crystal	system	theory	remark	result
reaction Ir(EtCp)(chd)* → Ir(EtCp)* + chd* on Ir(111) precovered with 5.0 O per nm²	1.61 nm² cell, chd: 1,3-cyclohexadiene	optB88-vdW//rev-vdW-DF2	the same calculation in rev-vdW-DF2 missed its lab check on clean surfaces' barriers; the path may rise further; any barrier to entering the layer is left out; only an estimate, as no saddle converged	transition-state energy referenced to the vapour-phase reactant -1.38 eV
Al(C2H5)3* → Al(C2H5)2* + C2H5* on Al-terminated Al3Ti(110) with 5.0 C2H5 nm⁻² preadsorbed	1.4 nm² cell	rev-vdW-DF2	this method missed its lab check on clean surfaces' barriers; the layer rearranges into a higher form than its reference, and a lower one may exist; further bonds break past the saddle	transition-state energy referenced to the vapour-phase reactant 0.67 eV
the reaction MoH2Cp2* → MoH2(cyclo[CCHCHCHCH])(Cp)* + H* on Si-terminated tetragonal MoSi2(112) precovered with 7.3 H per nm²	1.65 nm² cell	rev-vdW-DF2	this method missed its lab check on clean surfaces' barriers	transition-state energy referenced to the vapour-phase reactant -0.30 eV
elementary step H2O2_ad → 2 OH_ad on Rh(111) with a Cl precoverage of 6.0 × 10¹⁴ atoms/cm²	1.01 nm² cell	r2SCAN+rVV10//rev-vdW-DF2	the same calculation in rev-vdW-DF2 missed its lab check on clean surfaces' barriers; the saddle has no imaginary mode on a rigid slab; any barrier to entering the layer is left out; the saddle is mainly another motion than the bond's breaking; the slab's lower magnetic state isn't used	transition-state energy referenced to the vapour-phase reactant -0.75 eV
reaction MoH2(EtCp)2* → MoH(EtCp)2* + H* on Mo(110) precovered with 9.1 H per nm²	1.75 nm² cell	optB88-vdW//rev-vdW-DF2	the same calculation in rev-vdW-DF2 missed its lab check on clean surfaces' barriers	transition-state energy referenced to the vapour-phase reactant -3.94 eV; E_TS(covered) − E_TS(clean), both relative to the gas phase 0.48 eV
the reaction Ti(N(CH3)2)4* → Ti(N(CH3)2)3* + N(CH3)2* on Si-terminated C54-TiSi2(111) precovered with 5.5 I per nm²	1.82 nm² cell	r2SCAN+rVV10//rev-vdW-DF2	the same calculation in rev-vdW-DF2 missed its lab check on clean surfaces' barriers; the barrier may be too high, as the path starts above the reactants' lowest state; the layer rearranges into a higher form than its reference, and a lower one may exist; any barrier to entering the layer is left out	transition-state energy referenced to the vapour-phase reactant -0.58 eV
Cl loss from AlCl3* to give AlCl2* and Cl* on the Al-terminated (110) facet of Al3Ta already carrying 15.1 F adatoms per nm²	1.4 nm² cell	optB88-vdW//rev-vdW-DF2	the same calculation in rev-vdW-DF2 missed its lab check on clean surfaces' barriers; the surface itself rearranges; counts from the reactant's rearranged layer; the search may have missed a lower arrangement of the layer; may include a further rebuilding of the surface; any barrier to entering the layer is left out	transition-state energy referenced to the vapour-phase reactant -1.49 eV
CH3CH(CH3)OH* → CH3CH(CH2)OH* + H* on Ru(0001) with 1.3 2,3-dimethylbutadiene molecules per nm² preadsorbed	1.59 nm² cell, dmbd: 2,3-dimethylbutadiene	rev-vdW-DF2	this method missed its lab check on clean surfaces' barriers; any barrier to entering the layer is left out	transition-state energy referenced to the vapour-phase reactant -0.04 eV
dissociation of MoOCl4* into MoCl4* and O* on the Si-terminated Mo3Si(110) surface precovered with 8.9 Si atoms/nm²	1.35 nm² cell	rev-vdW-DF2	this method missed its lab check on clean surfaces' barriers; the surface itself rearranges; only an estimate, as no saddle converged	transition-state energy referenced to the vapour-phase reactant -0.68 eV
reaction Cu(iPr-amd)* → Cu* + iPr-amd* on Al-terminated θ-CuAl2(001) precovered with 2.7 CH3CH(CH2)CH3 per nm²	1.83 nm² cell, iPr-amd: N,N'-diisopropylacetamidinate	RPBE//rev-vdW-DF2	the surface itself rearranges; counts from the reactant's rearranged layer; the search may have missed a lower arrangement of the layer	transition-state energy referenced to the vapour-phase reactant -0.81 eV; E_TS(covered) − E_TS(clean), both relative to the gas phase 1.28 eV
reaction Ni(dmap)2* → Ni(dmap)* + dmap* on Al/Ni-terminated NiAl(110) precovered with 11.0 H per nm²	1.64 nm² cell, dmap: 1-dimethylamino-2-propoxide	optB88-vdW//rev-vdW-DF2	the same calculation in rev-vdW-DF2 missed its lab check on clean surfaces' barriers; the barrier may be far too high, as the path may not begin at the reactant's lowest pose; the saddle has no imaginary mode on a rigid slab; the surface itself rearranges; a lower path may have been missed; any barrier to entering the layer is left out; DFT didn't follow the whole path	transition-state energy referenced to the vapour-phase reactant -1.64 eV
the reaction Ru(C6H6)(chd)* → Ru(chd)* + C6H6* on Al-terminated RuAl(100) precovered with 6.2 CH3 per nm²	1.61 nm² cell, chd: 1,3-cyclohexadiene	RPBE//rev-vdW-DF2	-	transition-state energy referenced to the vapour-phase reactant 3.40 eV